Task: estimate the r2SCAN + Boltzmann transport with a constant relaxation time result for Ir₃La in R3̄m, No. 166 (r2SCAN-optimized geometry) (remark: this method missed its lab check on Hall coefficients for a constant mean free path).
Answer: weak-field ordinary Hall coefficient at 295 K with the magnetic field along the a axis 2.56 ×10⁻¹⁰ m³/C, ordinary part of the weak-field Hall coefficient at 295 K for H//c (RH < 0 if electron-like) 3.40 ×10⁻¹⁰ m³/C and ordinary Hall effect (OHE) coefficient averaged over orientations at 295 K (weak field, negative for electrons) 2.84 ×10⁻¹⁰ m³/C

Q: What does PBEsol + Boltzmann transport with a constant mean free path give for cubic Laves phase Al2La in Fd-3m (r2SCAN structure) (remark: the same calculation in r2SCAN missed its lab check)?
A: The ordinary Hall coefficient for ωcτ ≪ 1 at 295 K (RH < 0 for electrons) is 1.95 ×10⁻¹⁰ m³/C.

Q: What does HSE06 + Boltzmann transport with a constant mean free path give for Ba₂NaO in Cmme, No. 67 (r²SCAN meta-GGA geometry, axes labelled b, c, a from longest to shortest) (remark: the same calculation in r2SCAN missed its lab check; without dispersion, so weakly bound layers or chains may lie too far apart)?
A: The weak-field ordinary Hall coefficient at 295 K with the magnetic field along the a axis is 5.35 ×10⁻¹⁰ m³/C, the normal Hall coefficient at 295 K (low field along b, negative for n-type conduction) is -4.67 ×10⁻¹⁰ m³/C, the ordinary part of the weak-field Hall coefficient at 295 K for H//c (RH < 0 if electron-like) is -5.32 ×10⁻¹⁰ m³/C and the ordinary Hall effect (OHE) coefficient averaged over orientations at 295 K (weak field, negative for electrons) is -1.54 ×10⁻¹⁰ m³/C.

Q: What does PBEsol + Boltzmann transport with a constant mean free path give for Al₁₂Re in Im3̄, No. 204 (r2SCAN-optimized geometry) (remark: the same calculation in r2SCAN missed its lab check)?
A: The ordinary Hall coefficient for ωcτ ≪ 1 at 295 K (RH < 0 for electrons) is 8.55 ×10⁻¹⁰ m³/C.

Q: What does HSE06 + Boltzmann transport with a constant mean free path give for AuGa2 in Fm-3m (r2SCAN structure) (remark: the same calculation in r2SCAN missed its lab check)?
A: The ordinary Hall coefficient for ωcτ ≪ 1 at 295 K (RH < 0 for electrons) is 0.178 ×10⁻¹⁰ m³/C.

Task: estimate the HSE06 + Boltzmann transport with a constant mean free path result for D023-Ga₃Zr (r2SCAN-optimized geometry) (remark: the same calculation in r2SCAN missed its lab check; so anisotropic that a polycrystal's value can lie far from the mean).
Answer: weak-field ordinary Hall coefficient at 295 K with the magnetic field along the a axis -1.04 ×10⁻¹⁰ m³/C, ordinary part of the weak-field Hall coefficient at 295 K for H//c (RH < 0 if electron-like) -0.732 ×10⁻¹⁰ m³/C and ordinary Hall effect (OHE) coefficient averaged over orientations at 295 K (weak field, negative for electrons) -0.940 ×10⁻¹⁰ m³/C

Q: What does LAK + Boltzmann transport with a constant mean free path give for yttrium tetraboride in P4/mbm, No. 127 (r2SCAN-optimized geometry) (remark: the same calculation in r2SCAN missed its lab check; so anisotropic that a polycrystal's value can lie far from the mean)?
A: The weak-field ordinary Hall coefficient at 295 K with the magnetic field along the a axis is -1.04 ×10⁻¹⁰ m³/C, the ordinary part of the weak-field Hall coefficient at 295 K for H//c (RH < 0 if electron-like) is -16.6 ×10⁻¹⁰ m³/C and the ordinary Hall effect (OHE) coefficient averaged over orientations at 295 K (weak field, negative for electrons) is -6.23 ×10⁻¹⁰ m³/C.

Task: estimate the RPBE + Boltzmann transport with electron-phonon scattering result for LuTl3 in Pm-3m (remark: the same calculation in r2SCAN missed its lab check on Hall coefficients for a constant mean free path).
Answer: ordinary Hall coefficient for ωcτ ≪ 1 at 295 K (RH < 0 for electrons) -1.58 ×10⁻¹⁰ m³/C and μ_Hall (T = 295 K, e-ph scattering only) 6.8 cm² V⁻¹ s⁻¹

Task: estimate the LAK + Boltzmann transport with a constant mean free path result for Lu4PdGa12 in Im-3m (r2SCAN structure) (remark: the same calculation in r2SCAN missed its lab check).
Answer: ordinary Hall coefficient for ωcτ ≪ 1 at 295 K (RH < 0 for electrons) -2.54 ×10⁻¹⁰ m³/C

Task: estimate the PBEsol + Boltzmann transport with a constant mean free path result for B₃Cr₅ in I4/mcm, No. 140 (r2SCAN-optimized geometry) (remark: the same calculation in r2SCAN missed its lab check).
Answer: weak-field ordinary Hall coefficient at 295 K with the magnetic field along the a axis -0.769 ×10⁻¹⁰ m³/C, ordinary part of the weak-field Hall coefficient at 295 K for H//c (RH < 0 if electron-like) -2.23 ×10⁻¹⁰ m³/C and ordinary Hall effect (OHE) coefficient averaged over orientations at 295 K (weak field, negative for electrons) -1.25 ×10⁻¹⁰ m³/C

Task: estimate the r2SCAN + Boltzmann transport with a constant mean free path result for BaCu₈P₄ in I4/m, No. 87 (r2SCAN-optimized geometry) (remark: this method missed its lab check; so anisotropic that a polycrystal's value can lie far from the mean).
Answer: weak-field ordinary Hall coefficient at 295 K with the magnetic field along the a axis 4.12 ×10⁻¹⁰ m³/C, ordinary part of the weak-field Hall coefficient at 295 K for H//c (RH < 0 if electron-like) 2.64 ×10⁻¹⁰ m³/C and ordinary Hall effect (OHE) coefficient averaged over orientations at 295 K (weak field, negative for electrons) 3.62 ×10⁻¹⁰ m³/C

Task: estimate the LAK + Boltzmann transport with a constant mean free path result for orthorhombic Ni₃Sb (r²SCAN meta-GGA geometry, axes labelled b, c, a from longest to shortest) (remark: the same calculation in r2SCAN missed its lab check).
Answer: weak-field ordinary Hall coefficient at 295 K with the magnetic field along the a axis 0.873 ×10⁻¹⁰ m³/C, normal Hall coefficient at 295 K (low field along b, negative for n-type conduction) -0.488 ×10⁻¹⁰ m³/C, ordinary part of the weak-field Hall coefficient at 295 K for H//c (RH < 0 if electron-like) 0.186 ×10⁻¹⁰ m³/C and ordinary Hall effect (OHE) coefficient averaged over orientations at 295 K (weak field, negative for electrons) 0.190 ×10⁻¹⁰ m³/C

Q: What does r2SCAN with spin–orbit coupling + Boltzmann transport with a constant mean free path give for GaLi₂ in Cmcm, No. 63 (structure optimized with r2SCAN, axes chosen so that b > a > c) (remark: the same calculation in r2SCAN missed its lab check; a component's sign depends on the scattering that is assumed)?
A: The weak-field ordinary Hall coefficient at 295 K with the magnetic field along the a axis is 3.00 ×10⁻¹⁰ m³/C, the normal Hall coefficient at 295 K (low field along b, negative for n-type conduction) is 1.23 ×10⁻¹⁰ m³/C, the ordinary part of the weak-field Hall coefficient at 295 K for H//c (RH < 0 if electron-like) is -0.255 ×10⁻¹⁰ m³/C and the ordinary Hall effect (OHE) coefficient averaged over orientations at 295 K (weak field, negative for electrons) is 1.32 ×10⁻¹⁰ m³/C.

Q: What does r2SCAN with spin–orbit coupling + Boltzmann transport with a constant mean free path give for Al₂Si₂Sr in P3̄m1, No. 164 (r2SCAN-optimized geometry) (remark: the same calculation in r2SCAN missed its lab check; the mean Hall coefficient's sign depends on the scattering that is assumed; so anisotropic that a polycrystal's value can lie far from the mean)?
A: The weak-field ordinary Hall coefficient at 295 K with the magnetic field along the a axis is -36.9 ×10⁻¹⁰ m³/C, the ordinary part of the weak-field Hall coefficient at 295 K for H//c (RH < 0 if electron-like) is -30.2 ×10⁻¹⁰ m³/C and the ordinary Hall effect (OHE) coefficient averaged over orientations at 295 K (weak field, negative for electrons) is -34.6 ×10⁻¹⁰ m³/C.

Task: estimate the r2SCAN + Boltzmann transport with electron-phonon scattering result for zirconium monoarsenide in Fm3̄m, No. 225 (remark: this method missed its lab check on Hall coefficients for a constant mean free path; the lattice has imaginary phonons at 295 K in one or more functionals; the phonons aren't converged).
Answer: ordinary Hall coefficient for ωcτ ≪ 1 at 295 K (RH < 0 for electrons) -5.55 ×10⁻¹⁰ m³/C and μ_Hall (T = 295 K, e-ph scattering only) 12 cm² V⁻¹ s⁻¹

Task: estimate the PBEsol + Boltzmann transport with a constant mean free path result for ullmannite-type PdSbS in P213 (r2SCAN structure) (remark: the same calculation in r2SCAN missed its lab check; the mean Hall coefficient's sign depends on the scattering that is assumed).
Answer: ordinary Hall coefficient for ωcτ ≪ 1 at 295 K (RH < 0 for electrons) 6.93 ×10⁻¹⁰ m³/C

Task: estimate the PBEsol + Boltzmann transport with a constant mean free path result for barium monogermanide in Cmcm, No. 63 (structure optimized with r2SCAN, axes chosen so that b > a > c) (remark: the same calculation in r2SCAN missed its lab check; the mean Hall coefficient's sign depends on the scattering that is assumed; so anisotropic that a polycrystal's value can lie far from the mean).
Answer: weak-field ordinary Hall coefficient at 295 K with the magnetic field along the a axis -29.8 ×10⁻¹⁰ m³/C, normal Hall coefficient at 295 K (low field along b, negative for n-type conduction) 4.60 ×10⁻¹⁰ m³/C, ordinary part of the weak-field Hall coefficient at 295 K for H//c (RH < 0 if electron-like) -28.6 ×10⁻¹⁰ m³/C and ordinary Hall effect (OHE) coefficient averaged over orientations at 295 K (weak field, negative for electrons) -18.0 ×10⁻¹⁰ m³/C

Task: estimate the HSE06 + Boltzmann transport with a constant relaxation time result for PbS₂Ta in P6₃/mmc, No. 194 (r2SCAN-optimized geometry) (remark: the same calculation in r2SCAN missed its lab check on Hall coefficients for a constant mean free path; may not be converged; so anisotropic that a polycrystal's value can lie far from the mean).
Answer: weak-field ordinary Hall coefficient at 295 K with the magnetic field along the a axis 2.62 ×10⁻¹⁰ m³/C, ordinary part of the weak-field Hall coefficient at 295 K for H//c (RH < 0 if electron-like) 0.548 ×10⁻¹⁰ m³/C and ordinary Hall effect (OHE) coefficient averaged over orientations at 295 K (weak field, negative for electrons) 1.93 ×10⁻¹⁰ m³/C

Q: What does HSE06 + Boltzmann transport with a constant mean free path give for AlB2-type niobium diboride (r2SCAN-optimized geometry) (remark: the same calculation in r2SCAN missed its lab check)?
A: The weak-field ordinary Hall coefficient at 295 K with the magnetic field along the a axis is -1.44 ×10⁻¹⁰ m³/C, the ordinary part of the weak-field Hall coefficient at 295 K for H//c (RH < 0 if electron-like) is -0.735 ×10⁻¹⁰ m³/C and the ordinary Hall effect (OHE) coefficient averaged over orientations at 295 K (weak field, negative for electrons) is -1.20 ×10⁻¹⁰ m³/C.

Q: What does HSE06 + Boltzmann transport with a constant relaxation time give for filled beta-Mn-type Mo₃NPt₂ (r2SCAN-optimized geometry) (remark: the same calculation in r2SCAN missed its lab check on Hall coefficients for a constant mean free path)?
A: The ordinary Hall coefficient for ωcτ ≪ 1 at 295 K (RH < 0 for electrons) is 22.0 ×10⁻¹⁰ m³/C.

Q: What does PBEsol + Boltzmann transport with a constant mean free path give for B20 CoSi in P213 (r2SCAN structure) (remark: the same calculation in r2SCAN missed its lab check; may not be converged)?
A: The ordinary Hall coefficient for ωcτ ≪ 1 at 295 K (RH < 0 for electrons) is -8.76 ×10⁻¹⁰ m³/C.

Task: estimate the r2SCAN + Boltzmann transport with a constant mean free path result for AgCu₄Zr in F4̄3m, No. 216 (r2SCAN-optimized geometry) (remark: this method missed its lab check; the mean Hall coefficient's sign depends on the scattering that is assumed).
Answer: ordinary Hall coefficient for ωcτ ≪ 1 at 295 K (RH < 0 for electrons) 0.720 ×10⁻¹⁰ m³/C

Task: estimate the r2SCAN + Boltzmann transport with a constant relaxation time result for C15 Al₂Sc in Fd3̄m, No. 227 (r2SCAN-optimized geometry) (remark: this method missed its lab check on Hall coefficients for a constant mean free path).
Answer: ordinary Hall coefficient for ωcτ ≪ 1 at 295 K (RH < 0 for electrons) 4.17 ×10⁻¹⁰ m³/C

Task: estimate the LAK + Boltzmann transport with a constant mean free path result for IrLi in P6̄m2, No. 187 (r2SCAN-optimized geometry) (remark: the same calculation in r2SCAN missed its lab check; so anisotropic that a polycrystal's value can lie far from the mean; numerically unsure, as it hardly conducts in one direction).
Answer: weak-field ordinary Hall coefficient at 295 K with the magnetic field along the a axis 1.20 ×10⁻¹⁰ m³/C, ordinary part of the weak-field Hall coefficient at 295 K for H//c (RH < 0 if electron-like) 1.13 ×10⁻¹⁰ m³/C and ordinary Hall effect (OHE) coefficient averaged over orientations at 295 K (weak field, negative for electrons) 1.18 ×10⁻¹⁰ m³/C